crystal  symmetry  system  theory  remark  ¹¹⁵In nuclear quadrupole coupling constant [MHz]  Voronoi atomic spin population ρ [electrons]
indium gallium zinc oxide (InGaZnO4)  P2/m  V_In–Sn_In complex, Ga and Zn ordered in rows, charge -1, spin 1/2, on the In site with 6 O at a mean 2.19 Å and the In site with 6 O at a mean 2.19 Å, about C1 symmetry, nucleus: In with 6 O at 2.11 to 2.27 Å, 3.98 Å from the atom with the most spin  r2SCAN on HSE06 geometries  -  -137  0.000
bixbyite In2O3  Ia-3  Bi on In's site, charge +1, spin 1/2, on the In site with 6 O at a mean 2.19 Å, about C2 symmetry, nucleus: In with 6 O at 2.13 to 2.22 Å, 3.89 Å from the atom with the most spin, mean of 2 alike  r2SCAN on HSE06 geometries  -  -97.3  0.002
β-Ga2O3  C2/m  Fe on Ga's site next to In on Ga's site, charge +1, spin 2, on the Ga site with 6 O at a mean 2.00 Å and the Ga site with 6 O at a mean 2.00 Å, about C1 symmetry, nucleus: In with 6 O at 2.06 to 2.21 Å, part of the defect, 3.12 Å from the atom with the most spin  r2SCAN on HSE06 geometries  the ground state is unsure  158  0.005